Computed values

Crystal, Space group, Theory, Result, measured
T-La2CuO4, I4/mmm, r2SCAN shifted to the HSE06 gap, refractive index perpendicular to the c axis at 589 nm 2.44; refractive index n in the crystallographic c direction at λ = 589 nm 2.13, -
KNi₄(PO₄)₃, "Pnnm, no. 58", r2SCAN+U shifted to the HSE06 gap, refractive index n along [100] at λ = 589 nm 1.73; b-axis refractive index at 589 nm 1.71; refractive index n in the crystallographic c direction at λ = 589 nm 1.73, -
C₁₈H₁₇F₃N₂, "P1̄, no. 2", r2SCAN+rVV10 shifted to the HSE06 gap, RI at 589 nm (vibration direction 25° from b) 1.67; 589 nm refractive index along an indicatrix axis inclined at 40° to a 1.77; refractive index at 589 nm at 38° to the c axis 2.06, -
BaCoNpO5, C2/c, r2SCAN+U shifted to the HSE06 gap, refractive index at 589 nm at 17° to the c axis 2.08; b-axis refractive index at 589 nm 2.20; 589 nm refractive index along an indicatrix axis inclined at 41° to a 2.23, -
Rb₃TlTe₂O₈, "P3̄m1, no. 164", r2SCAN shifted to the HSE06 gap, refractive index perpendicular to the c axis at 589 nm 1.84; refractive index n in the crystallographic c direction at λ = 589 nm 1.90, -
Cs₇Fe₂O₈, "P2₁/c, no. 14", r2SCAN+U shifted to the HSE06 gap, 589 nm refractive index along an indicatrix axis inclined at 39° to a 1.90; b-axis refractive index at 589 nm 2.04; refractive index at 589 nm at 42° to the c axis 2.10, -
GdAuS₂, "R3̄m, no. 166", r2SCAN+rVV10 shifted to the HSE06 gap, refractive index perpendicular to the c axis at 589 nm 2.42; refractive index n in the crystallographic c direction at λ = 589 nm 2.76, -
SiAsS3, C2/m, r2SCAN+rVV10 shifted to the HSE06 gap, 589 nm refractive index along an indicatrix axis inclined at 18° to a 2.78; refractive index at 589 nm at 24° to the c axis 3.38; b-axis refractive index at 589 nm 3.47, -
Ag₂CdSiTe₃S, "Cm, no. 8", r2SCAN+rVV10 shifted to the HSE06 gap, refractive index n along [100] at λ = 589 nm 3.08; b-axis refractive index at 589 nm 3.25; refractive index along c* at a wavelength of 589 nm 3.33, -
Cs2Se2O5, Cm, r2SCAN+rVV10 shifted to the HSE06 gap, refractive index at 589 nm approximately along c* 1.70; 589 nm refractive index along an indicatrix axis inclined at 6° to a 1.82; b-axis refractive index at 589 nm 1.85, -
Cs₂VO₄H, "Cmc2₁, no. 36", r2SCAN shifted to the HSE06 gap, refractive index n along [100] at λ = 589 nm 1.75; b-axis refractive index at 589 nm 1.74; refractive index n in the crystallographic c direction at λ = 589 nm 1.72, -
MgMn₂(PO₄)₂F₂, "P1, no. 1", r2SCAN+U shifted to the HSE06 gap, RI at 589 nm (vibration direction 34° from b) 1.72; refractive index at 589 nm at 18° to the c axis 1.79; 589 nm refractive index along an indicatrix axis inclined at 21° to a 1.86, -
Rb₃BeH₅, "I4/mcm, no. 140", r2SCAN shifted to the HSE06 gap, refractive index perpendicular to the c axis at 589 nm 1.66; refractive index n in the crystallographic c direction at λ = 589 nm 1.68, -
HgSc(CO₃)₂, "P1̄, no. 2", r2SCAN shifted to the HSE06 gap, RI at 589 nm (vibration direction 38° from b) 1.84; 589 nm refractive index along an indicatrix axis inclined at 48° to a 1.94; 589 nm refractive index along an indicatrix axis inclined at 42° to a 2.19, -
K2BaCdAs2, Pmc21, r2SCAN+rVV10 shifted to the HSE06 gap, refractive index n along [100] at λ = 589 nm 3.70; b-axis refractive index at 589 nm 3.30; refractive index n in the crystallographic c direction at λ = 589 nm 3.46, -
BaEr₂Te₄, "Pnma, no. 62", r2SCAN+rVV10 shifted to the HSE06 gap, refractive index n along [100] at λ = 589 nm 3.08; b-axis refractive index at 589 nm 3.23; refractive index n in the crystallographic c direction at λ = 589 nm 3.16, -
CsTl₂AsO₄, "Imm2, no. 44", r2SCAN shifted to the HSE06 gap, refractive index n along [100] at λ = 589 nm 2.01; b-axis refractive index at 589 nm 2.03; refractive index n in the crystallographic c direction at λ = 589 nm 2.00, -
C₈H₇F₃O₆PbS, "P1̄, no. 2", r2SCAN+rVV10 shifted to the HSE06 gap, RI at 589 nm (vibration direction 38° from b) 1.58; 589 nm refractive index along an indicatrix axis inclined at 27° to a 1.93; refractive index at 589 nm at 30° to the c axis 2.12, -
Sb₆O₅F₈, "P1, no. 1", r2SCAN+rVV10 shifted to the HSE06 gap, refractive index at 589 nm nearly normal to the ac plane 1.87; refractive index at 589 nm at 26° to the c axis 1.88; 589 nm refractive index along an indicatrix axis inclined at 11° to a 1.97, -
Sr₄O(SeO₃)Se₂, "Pm, no. 6", r2SCAN shifted to the HSE06 gap, 589 nm refractive index along an indicatrix axis inclined at 41° to a 2.11; refractive index at 589 nm at 23° to the c axis 2.15; b-axis refractive index at 589 nm 2.21, -
RbNaZrS₃, "C2/c, no. 15", r2SCAN+rVV10 shifted to the HSE06 gap, refractive index at 589 nm for light polarized almost perpendicular to the bc plane 2.16; b-axis refractive index at 589 nm 2.33; refractive index at 589 nm at 9° to the c axis 2.37, -
tungsten bronze K₂LaNb₅O₁₅, -, r2SCAN shifted to the HSE06 gap, refractive index perpendicular to the c axis at 589 nm 2.29; refractive index n in the crystallographic c direction at λ = 589 nm 2.32, -
SrCeGe₂O₇, "C2, no. 5", r2SCAN shifted to the HSE06 gap, refractive index at 589 nm at 7° to the c axis 1.84; refractive index at 589 nm for light polarized almost perpendicular to the bc plane 1.88; b-axis refractive index at 589 nm 1.88, -
RbH₂PO₃, "P2₁/c, no. 14", r2SCAN shifted to the HSE06 gap, b-axis refractive index at 589 nm 1.51; 589 nm refractive index along an indicatrix axis inclined at 18° to a 1.53; refractive index at 589 nm at 31° to the c axis 1.56, -
SrAsO₃, "P1, no. 1", r2SCAN shifted to the HSE06 gap, 589 nm refractive index along an indicatrix axis inclined at 36° to a 1.74; refractive index at 589 nm at 47° to the c axis 1.77; RI at 589 nm (vibration direction 49° from b) 1.79, -
CuCrO2, C2/m, r2SCAN+U shifted to the HSE06 gap, refractive index along c* at a wavelength of 589 nm 2.36; b-axis refractive index at 589 nm 2.61; refractive index n along [100] at λ = 589 nm 2.62, -
pyrargyrite (Ag₃SbS₃), -, r2SCAN shifted to the HSE06 gap, refractive index perpendicular to the c axis at 589 nm 3.16; refractive index n in the crystallographic c direction at λ = 589 nm 2.95, "refractive index = 3.084 (pyrargyrite, at 671 nm, in the basal plane), refractive index = 2.881 (pyrargyrite, single crystal, at 670.8 nm, along c, 298 K)"
CuC6O6S2F4·6H2O, P-1, r2SCAN+rVV10 shifted to the HSE06 gap, 589 nm refractive index along an indicatrix axis inclined at 46° to a 1.47; refractive index at 589 nm at 50° to the c axis 1.64; RI at 589 nm (vibration direction 37° from b) 1.64, -
BaPuS₃, "Pnma, no. 62", r2SCAN+rVV10 shifted to the HSE06 gap, refractive index n along [100] at λ = 589 nm 3.67; b-axis refractive index at 589 nm 3.48; refractive index n in the crystallographic c direction at λ = 589 nm 3.16, -
Fe(NO3)3·5H2O, P-1, r2SCAN+U+rVV10 shifted to the HSE06 gap, refractive index at 589 nm at 46° to the c axis 1.59; 589 nm refractive index along an indicatrix axis inclined at 3° to a 1.65; RI at 589 nm (other vibration direction at 46° to the c-axis) 1.76, -
Tl₂ThSe₃, "C2/m, no. 12", r2SCAN+rVV10 shifted to the HSE06 gap, refractive index at 589 nm approximately along c* 3.07; b-axis refractive index at 589 nm 3.10; 589 nm refractive index along an indicatrix axis inclined at 4° to a 3.11, -
Mg₂MnHfO₆, "R3, no. 146", r2SCAN+U shifted to the HSE06 gap, refractive index perpendicular to the c axis at 589 nm 2.23; refractive index n in the crystallographic c direction at λ = 589 nm 2.24, -